DFT results

Within TASK, Ti4Mn3Pd in P4/mmm (remark: doubtful) is found to have a calculated VBM–CBM gap of 0.00 eV.
Within optB88-vdW, Pt2NiCuAl6 in P3m1 is found to have an electronic density of states near the Fermi level (within about 0.2 eV) of 0.197 states/eV per atom.
Within GGA-PBEsol, TaPd in P4/nmm (+2% uniaxial deformation along [100]) is found to have a volume per atom of 16.2 Å^3/atom.
Ag9Cu in Pmmm was studied in MGGAC (remark: doubtful: the k-mesh, or the interpolation on it, may be too coarse), where its electronic density of states near the Fermi level (within about 0.2 eV) equals 0.245 states/eV per atom.